hybrid DFT (HSE06) gives alpha-sodium cobalt oxide a computed energy gap of 4.10 eV.
hybrid DFT (HSE06) predicts that triclinic Sm4Fe3GeO12 (P1) (remark: 4f levels left out) has a computed energy gap of 1.88 eV.